3-hexyne adsorbed on methylated amorphous SiO2 with 2.8 Si-CH3/nm² and 1.4 OH/nm² (model of SiOCH) (1.45 nm² of surface per supercell) was studied in transition-state theory on ωB97M-V//r2SCAN+rVV10 (remark: not checked against measurements; one patch of a glass that a learned potential made; the slab may have a lower form), where its Arrhenius activation energy of molecular desorption (250 °C) equals 0.68 eV, its log10 of the rate constant of molecular desorption in s⁻¹ (150 °C) equals 8.5, its log10 of the rate constant of molecular desorption in s⁻¹ (250 °C) equals 10.0, its log10 of the rate constant of molecular desorption in s⁻¹ (350 °C) equals 11.1 and its log10 of the rate constant of molecular desorption in s⁻¹ (450 °C) equals 11.8.
Within transition-state theory on optB88-vdW//r2SCAN+rVV10, MoO2Cl2 adsorbed on a full inhibitor layer of benzotriazole (bound by benzotriazole + NH2* → C6H4N3* + NH3; 3.4 per nm²) on a-Si3N4 with an areal density of 4.3 per nm² for NH2 and 4.3 per nm² for NH (1.16 nm² of surface per supercell) (remark: not checked against measurements; one patch of a glass that a learned potential made; the slab has a lower form; with estimated vibrations) is found to have a Arrhenius activation energy of molecular desorption (400 °C) of 0.86 eV, a log10 of the rate constant of molecular desorption in s⁻¹ (250 °C) of 9.3, a log10 of the rate constant of molecular desorption in s⁻¹ (400 °C) of 11.2 and a log10 of the rate constant of molecular desorption in s⁻¹ (550 °C) of 12.4.